Within RPBE//rev-vdW-DF2, the reaction Ru(C2H5)Cp(CO)2* → Ru(C2H5)(CO)2* + (Cp)* on Ru(10-15) precovered with 4.1 C2H5 per nm² (lateral cell area: 1.69 nm²) (remark: the barrier may be far too high, as the path may not begin at the reactant's lowest pose; the saddle has no imaginary mode on a rigid slab; any barrier to entering the layer is left out; DFT didn't follow the whole path) is found to have an energy of the transition state relative to the gas-phase reactant of 2.51 eV.
Pt migration by the interstitial mechanism in α-quartz GeO2 (space group P3121) (path: the lowest for long-range travel along one line, charge 0) was studied in DFT-HSE06 (remark: not checked against measurements), where its migration barrier equals 0.69 eV.
Within G₀W₀@r2SCAN + r2SCAN relaxation energies, an In atom occupying a C lattice site in Si$_{2}$CN$_{4}$ (space group Aea2) (remark: an unsure finite-size correction; the carriers may be the host's own; a charge may not be stable; the host's gap may be too narrow; not converged with the cell's size; not checked against measurements) is found to have a transition level above valence band (-2/-3) of 5.23 eV.
Within HSE06-D3(BJ)//r2SCAN+rVV10, the etch step (*Ge)(*GeH)2GeH + H(g) → Ge-H-Ge, with the radical bridging the two atoms whose bond has parted (H• breaking the Ge-Ge chain bond) on H/Ge(110) at a coverage of one H on every top-layer Ge atom (1.36 nm² slab model) (remark: not checked against measurements) is found to have a reaction energy (from the separated reactants to the product) of -0.45 eV.
a wurtzite AlN(0001) film sandwiched between Ti-terminated TiN(111) electrodes under short-circuit conditions (8 cation planes thick, rock-salt TiN strained to fit the film, abrupt single-domain model, with 1/3 N added for each outermost cation at its top interface, polarized toward the top interface) was studied in r2SCAN+rVV10 (remark: not checked against measurements; includes any change in the interface's reconstruction), where its energy change from the stoichiometric interface (relative to N2 at 0 K, uncorrected) equals -2.19 eV per N added.
Within PBEsol on r2SCAN geometries, W diffusion via vacancies in Au (space group Fm$\bar{3}$m) (replacing gold, with a gold-site vacancy as its partner) is found to have a magnetic moment of W (in the lowest state) of 0 μB.
The reaction O-H* + BCl3 → O-BCl2* + HCl (first ligand exchange) on hydroxylated wz-ZnO ((10$\bar{1}$0)) with surface densities of 3.0 terminal OH, 3.0 bridging OH and 3.0 H$_{2}$O per nm² (lateral cell area of 1.34 nm²) was studied in RPBE//r2SCAN+rVV10 (remark: r2SCAN+rVV10 missed its lab check on barriers; other bonds change too; the path ends above the lowest product, and the step's own rise may be far lower; the saddle covers only part of the step), where its overall barrier (largest rise from any state to a later one, desorption included) equals 0.45 eV.
Within DFT-HSE06, H interstitial near the HfSiO$_{4}$–Si(001) interface (0.1 Å into the Si from interface 2, the lower (001) face of Si against HfSiO4, bonded to 1 O at charge +1, bonded to 1 Si at charge -1) (remark: one site in one model; its rebonding leaves an atom further out short of a bond) is found to have a net spin moment (charge state 0) of 1 μB, a length of the H atom's shortest bond, to Si (charge state 0) of 1.506 Å, an intrinsic atomic orbital (IAO) charge of the H atom (charge state 0) of -0.09 e and a largest Hirshfeld spin of one atom, on Si (charge state 0) of 0.47 μB.
Within PBE0-D3(BJ) on r2SCAN+rVV10 geometries, the reaction Ti-O + NH3 → Ti-NH2 + H-O of one molecule with one Ti-O bond in amorphous TiSi2O6 (at one 1.79 Å bond picked as typical, with the attacked Ti bonded to 5 O, and the leaving O to 2 Ti at an angle of 120° to the bond) (remark: barely checked against measurements; a learned potential made the glass; other bonds change too; probably about 0.2 eV too low, to judge by coupled cluster on molecules; the search is unsure in glasses with a metal; the attacked bond doesn't fully break; a higher saddle may lie on the way) is found to have an activation barrier (from the molecule's lowest state beside the bond) of 1.58 eV.
Within DFT-HSE06, a Hf atom occupying an Y lattice site in cubic Y$_{2}$O$_{3}$ (space group Ia$\bar{3}$) (charge 0, spin 1/2, on the Y site with 6 O at a mean 2.28 Å, about C1 symmetry, nucleus: Hf with 6 O at 2.06 to 2.14 Å, part of the defect, 3.5 Å from the atom with the most spin) (remark: hardly checked against measurements for such a metal; the isotropic part lacks core polarization) is found to have an isotropic ¹⁷⁷Hf hyperfine coupling a of 16.6 MHz and an axial ¹⁷⁷Hf hyperfine coupling b (A∥ = a + 2b) of 0.22 MHz.
A Zn atom (bonded to 4 O; 3.00 Å from the defect) (the lower in coupling of 2 such) at interstitial H (charge -1; as a hydroxyl; nearest metals In at 2.5 Å, In at 2.5 Å, Zn at 2.9 Å, In at 2.9 Å and Zn at 3.0 Å) in amorphous multicomponent oxide with In, Ga and Zn cations in a mole ratio of 2:1:3 was studied in DFT-r2SCAN (remark: such values missed their lab check; a learned potential made the glass; metals trap two of the electrons, and in HSE06 such forms are almost never as stable as charge +1; includes a lasting rearrangement of the glass), where its quadrupole coupling C_Q of ⁶⁷Zn equals -15.6 MHz and its field-gradient asymmetry η equals 0.72.
Within r2SCAN+rVV10, the reaction Ga(CH3)3(g) → Ga(CH3)2* + CH3* (dissociative adsorption; Ga(CH3)2 goes to the P atom and CH3 to the In atom) at two top atoms that face each other across a trough (bare In and bare P) on bare InP(110) (lateral cell size 1.47 nm²) (remark: charges from the smooth valence density) is found to have a total Bader charge of the atoms that came from the gas (at the transition state) of -0.01 e and a total Bader charge of the atoms that came from the gas (with the products adsorbed) of 0.00 e.
Within PBEsol ΔSCF on r2SCAN geometries, a Sc atom occupying a Ga lattice site next to a Mg atom occupying a Ga lattice site in wurtzite GaN (space group P6$_{3}$mc) (charge -1, atom: Sc with 4 N at 2.03 to 2.07 Å, part of the defect) (remark: such values missed their lab check, which had only other elements) is found to have a core-level Sc 2p binding-energy shift (relative to Sc on Ga's site at charge 0) of -0.52 eV.
Within harmonic transition-state theory on rev-vdW-DF2, the SiH$_{3}$CH$_{3}$* → SiH$_{2}$CH$_{3}$* + H* elementary reaction on Si-terminated PtSi ((011) facet, axes b < a < c) with an F precoverage of 7.6 per nm² (lateral cell area: 1.58 nm²) (remark: this method missed its lab check on clean surfaces' barriers; the surface itself rearranges; the layer rearranges into a lower form than its reference; it may split as it lands; the layer has a lower arrangement that the search missed; the saddle has no imaginary mode on a rigid slab; counts from the reactant's rearranged layer; the top may be too high, as its layer is in a higher form than the reactant's; may include a further rebuilding of the surface) is found to have a log10 of the forward rate constant in s⁻¹ (200 °C) of 4.6, a log10 of the forward rate constant in s⁻¹ (300 °C) of 5.9 and a log10 of the forward rate constant in s⁻¹ (400 °C) of 6.9.
Ir(CH$_{2}$CHCH$_{2}$)$_{3}$(a) → Ir(CH$_{2}$CHCH$_{2}$)$_{2}$(CH$_{2}$CCH$_{2}$)(a) + H(a) on the Ir(111) surface with a preadsorbed oxygen density of 7.4 atoms/nm² (lateral cell area: 1.61 nm²) was studied in harmonic transition-state theory on r2SCAN+rVV10//rev-vdW-DF2 (remark: the same calculation in rev-vdW-DF2 missed its lab check on clean surfaces' barriers; the barrier may be far too high, as the path may not begin at the reactant's lowest pose; may be too fast, as any rise to the separated fragments isn't counted), where its log10 of the forward rate constant in s⁻¹ (200 °C) equals 8.0, its log10 of the forward rate constant in s⁻¹ (300 °C) equals 8.9 and its log10 of the forward rate constant in s⁻¹ (400 °C) equals 9.6.
the aqueous cleavage of the Si-C bond of Si(OH)-CH2 at a corner of the cage Si4(CH2)6, whose other corners bear H (a cluster model of SiC) by OH⁻ (3 further explicit waters, etchant at 1 mol/L, associative path) was studied in ωB97M-V/C-PCM//B3LYP-D4 (remark: this method missed its lab check; the change with temperature is unreliable), where its log10 of the Eyring rate per bond in s⁻¹ (80 °C, 1 mol/L of etchant) equals -6.7.
A Sb atom occupying a Nb lattice site in NbAl$_{3}$ (space group I4/mmm) (chemical-potential range limited by precipitation of the pure elements or by vacancies forming spontaneously, without other compounds as competing phases) was studied in DFT-r2SCAN (remark: not checked against measurements), where its solution energy (Nb-rich, Sb from bulk Sb) equals 5.61 eV and its solution energy (Al-rich, Sb from bulk Sb) equals 3.68 eV.
BH$_{3}$(ads) on Rh(100) was studied in rev-vdW-DF2 (remark: this method missed its lab check on binding energies), where its harmonic free energy of adsorption at 10 Pa (200 °C) equals -1.83 eV, its harmonic free energy of adsorption at 10 Pa (300 °C) equals -1.59 eV and its harmonic free energy of adsorption at 10 Pa (400 °C) equals -1.35 eV.
Within RPBE ΔSCF on r2SCAN+rVV10 geometries, a C atom (bonded to 3 H and N; one of 6 alike) of intact adsorbed Sb(NMe2)3 on clean Cu(111) (θ = 1.14 nm⁻²) (remark: not checked against measurements) is found to have a core-level C 1s binding-energy shift (relative to C bonded to 3 H and N in gaseous Sb(NMe2)3, after adding the adsorbate-free surface's work function) of -1.26 eV.
Within r2SCAN+rVV10, a bilayer of PtSSe (Se-Pt-S from the bottom) on PtSe2 with its upper layer shifted 5/12 of the cell's long diagonal from AbC CbA stacking (sites lettered from the bottom, anions in capitals, strained to a common lattice, AbC AcB is at 1/3) (remark: not checked against measurements) is found to have an energy relative to AbC AcB stacking of 12.92 meV per unit cell, an interlayer spacing between the facing atomic planes of 3.119 Å and an electrostatic potential step (vacuum above minus below) of -659.2 mV.
Within TASK on r2SCAN geometries, substitutionally In-doped MgZnO$_{2}$ (Pmc21, 12.5% of Zn sites, 2.6×10²¹ cm⁻³) (chemically ordered alloy, periodic neutral impurities, r2SCAN lattice of the undoped host, spin-orbit coupling neglected) (remark: not checked against measurements) is found to have a number of free electrons per dopant of 1.
Within RPBE, 6-atom Bi nanocluster on bare Si-Co-Si-terminated CoSi$_{2}$(111) (best structure from the search, no reaction with the substrate) (remark: the same calculation in r2SCAN+rVV10 missed its lab check; a larger cell may hold a lower, longer shape) is found to have a binding energy per atom against isolated adatoms (positive if bound) of -0.30 eV, an energy to detach one atom as an isolated adatom of 0.44 eV, a binding energy per atom against free atoms (positive if bound) of 2.82 eV, an energy to split into adsorbed clusters of 4 and 2 atoms of 0.12 eV and an energy to split into adsorbed clusters of 3 and 3 atoms of -0.59 eV.
A Ni atom occupying an Al lattice site in InAl$_{3}$As$_{4}$ (space group P$\bar{4}$3m) (ordered phase of the alloy) was studied in DD-RSH-CAM, where its distance from the Ni atom to its nearest neighbour, As (charge 0) equals 2.47 Å, its displacement of the Ni atom from the lattice site (charge 0) equals 0.01 Å, its distance from the Ni atom to its nearest neighbour, As (charge -1) equals 2.48 Å and its displacement of the Ni atom from the lattice site (charge -1) equals 0.11 Å.
the gas-phase ligand exchange TiHCpCl2 + SiH4 → TiH2CpCl + SiH3Cl was studied in transition-state theory with Eckart tunneling on CCSD(T)//ωB97X-D3(BJ) (remark: not checked against measurements; its basis overbinds saddles with such heavy atoms, so the barrier is probably too low), where its log10 of the rate constant in cm³ molecule⁻¹ s⁻¹ (100 °C, high-pressure limit) equals -26.7, its log10 of the rate constant in cm³ molecule⁻¹ s⁻¹ (200 °C, high-pressure limit) equals -24.0, its log10 of the rate constant in cm³ molecule⁻¹ s⁻¹ (300 °C, high-pressure limit) equals -22.2 and its log10 of the rate constant in cm³ molecule⁻¹ s⁻¹ (400 °C, high-pressure limit) equals -20.9.
An O atom (bonded to 4 In at 2.16 to 2.41 Å) in amorphous multicomponent oxide with In, Ga and Zn cations in a mole ratio of 4:1:1 (quenched structure 5, no defects) was studied in DFT-r2SCAN (remark: such values missed their lab check; a learned potential made the glass; the sign means little, as η is near 1), where its quadrupole coupling C_Q of ¹⁷O equals 1.51 MHz and its field-gradient asymmetry η equals 0.95.
Within transition-state theory with Eckart tunneling on ωB97M-V//ωB97X-D3(BJ), HBr oxidative addition at Rh(Me-amd)(CO)$_{2}$ forming RhH(Me-amd)Br(CO)$_{2}$ in the gas phase (Me-amd: N,N'-dimethylacetamidinate) (remark: this method missed its lab check on rates; may be far slower at low pressure) is found to have a log10 of the reaction probability per collision (100 °C, high-pressure limit) of -10.0, a log10 of the reaction probability per collision (200 °C, high-pressure limit) of -8.8, a log10 of the reaction probability per collision (300 °C, high-pressure limit) of -8.0 and a log10 of the reaction probability per collision (400 °C, high-pressure limit) of -7.4.
Within DFT-HSE06, interstitial O near the interface of amorphous HfO2 on amorphous In2O3 (5.0 Å into the amorphous In2O3 from interface 2, bonded to 2 In + 1 O at charge +2, bonded to 3 In at charge -2) (remark: one site in one model; a metastable level; the glass itself may hold the carrier; includes a wider rearrangement of the stack; not converged with the cell's size; this method missed its lab check; includes rebonding) is found to have a vertical level above valence band of amorphous In2O3 (charge -1 to -2) of 3.14 eV, a relaxation energy after the vertical transition (charge -1 to -2) of 1.59 eV, a vertical level above valence band of amorphous In2O3 (charge -2 to -1) of 0.42 eV, a relaxation energy after the vertical transition (charge -2 to -1) of 1.13 eV and a mass-weighted displacement ΔQ between the charge states (-1/-2) of 8.9 amu^½ Å.
Within harmonic transition-state theory on r2SCAN+rVV10//rev-vdW-DF2, NiCl$_{2}$(ads) → NiCl(ads) + Cl(ads) on Ni-terminated δ-Ni$_{2}$Si(100) (axes b < a < c), H-precovered at 11.5 nm⁻² (lateral cell area: 1.05 nm²) (remark: the same calculation in rev-vdW-DF2 missed its lab check on clean surfaces' barriers; the layer rearranges into a higher form than its reference, and a lower one may exist) is found to have a log10 of the backward rate constant in s⁻¹ (300 °C, per site at unit coverages) of 4.1.
Bi dissolved interstitially in amorphous silicon nitride SiN:H with 20% H (charge state 0, averaged over cells) was studied in DFT-r2SCAN (remark: not checked against measurements; the glass is a bond-switching model; a lower path may be missing; charge or spin leaves the guest in some cells; an electronic state is unsure), where its barrier to migrate 10 Å from its lowest site equals 4.31 eV.
Within PBEsol ΔSCF on r2SCAN geometries, P on C's site next to vanadium (V, which isn't a vacancy) on Si's site in 4H-SiC (space group P63mc) (4H polytype, charge +2, on the C site with 4 Si at 1.89 Å and the Si site with 4 C at 1.88 to 1.89 Å, atom: C with 3 Si at 1.89 to 1.92 Å and 1 V at 1.90 Å, 1.9 Å from the defect) (remark: such values missed their lab check) is found to have a core-level C 1s binding-energy shift (relative to the same site in the perfect crystal) of 0.73 eV and a core-level C 1s binding-energy shift (relative to the mean over C's sites in the perfect crystal) of 0.71 eV.
Within DFT-HSE06, V_O with added H near the a-HfO$_{2}$/a-SiO$_{2}$ interface (model 2) (distance from interface 1 into the amorphous HfO$_{2}$: 0.3 Å) (remark: one site in one model; a metastable level; the glass itself may hold the carrier; this method missed its lab check) is found to have a transition level above valence band of amorphous HfO2 (+1/0) of 4.90 eV.
atomic Al adsorbed on Al-terminated Al3Ti(110) precovered with 5.7 Al(CH3) per nm² (lateral cell area: 1.4 nm²) was studied in RPBE//rev-vdW-DF2 (remark: the same calculation in rev-vdW-DF2 missed its lab check on clean surfaces; the layer rearranges into a lower form than its reference; the search may have missed a lower arrangement of the layer), where its formation energy (against Al(s)) equals -0.08 eV and its change in adsorption energy from the clean surface (positive if weaker) equals -0.11 eV.